{"compound": "C₁₂H₃₆I₄O₆S₆Zn", "space_group": "R-3", "method": "r2SCAN + SOC", "spin-orbit-induced spin splitting in the valence band [meV]": 0.00, "valence-band spin-splitting coefficient α [eV Å]": 0.00, "conduction-electron spin splitting [meV]": 0.00, "CB spin-splitting coefficient α [eV Å]": 0.00}
{"compound": "CdNi4O8", "space_group": "R-3m", "method": "r2SCAN+U", "E(VB) − E(VB−1) in the spin channel of the valence-band maximum [eV]": 0.45}
{"compound": "bismuth monosulfide", "space_group": "P-3m1", "method": "r2SCAN+rVV10", "6s-projected electron count per Bi site in the occupied bands": 1.9, "DOS-weighted average of E − EF over occupied Bi 6s states [eV]": -11.09, "6p-projected electron count per Bi site in the occupied bands": 2.5, "3p-projected electron count per S site in the occupied bands": 4.6, "DOS-weighted average of E − EF over occupied S 3p states [eV]": -3.68}
{"compound": "Ba₇Au₄O", "space_group": "C2/m", "method": "DFT (r2SCAN)", "average Ba Bader charge [e]": 1.15, "average Au Bader charge [e]": -1.64, "average O Bader charge [e]": -1.46}